Computed values

According to GGA-PBE, InCu (Pm-3m, cubic) has a ΔEf of 0.1 eV per atom.
At the GGA-PBE level, Mn5Nd2B4 (Pbam, orthorhombic) shows a ΔEf of 0.0 eV per atom.
At the vdW-DF-cx level, ZrGeCSi (P3m1, trigonal) (remark: doubtful: it includes the strain energy of another functional's geometry) shows a ΔEf of -0.1 eV per atom.
According to GGA-PBE, SnHfSe4 (Cmmm) has a ΔEf of -0.7 eV per atom.
According to SevenNet-l3i5 (machine-learned potential), NbZrBa2O6 (P4/mmm, tetragonal) has a ΔEf of -3.0 eV per atom.
According to r²SCAN, Sn2AgAu (P3m1, trigonal) has a ΔEf of 0.0 eV per atom.
According to r2SCAN+D3(BJ), SbAsF6 (Pm) (remark: doubtful: it includes the strain energy of another functional's geometry) has a ΔEf of -2.4 eV per atom.
At the GGA-PBE level, LuYO3 (I4/mcm, tetragonal) shows a ΔEf of -3.1 eV per atom.